DFT results

At the DFT (r2SCAN) level, the (100) facet of NaInW2O8 [P2/c] (terminated by a half layer of Na, with O beneath) shows an azimuthally averaged tensile surface stress of -0.8 N/m.

According to r2SCAN+U+rVV10, NiHfCl6 [P-31c] has a theoretical E_g (monolayer) of 3.52 eV, a theoretical smallest vertical gap between same-spin bands of the free-standing layer of 3.79 eV and a theoretical single-layer band gap including spin-orbit interaction of 3.51 eV.

At the DFT (r2SCAN) level, the complex formed by a substitutional C impurity at the B site and a substitutional C impurity at the B site in BN [F-43m] shows a (2+/+) thermodynamic transition level above the valence band edge of 3.24 eV and a (+/0) thermodynamic transition level above the valence band edge of 3.49 eV.

According to DFT (r2SCAN), a neutral Hf vacancy in Hf3GeO8 [I-42m] (site 4d at 0 0.5 0.25, Hf-rich) has a formation enthalpy of 16.20 eV.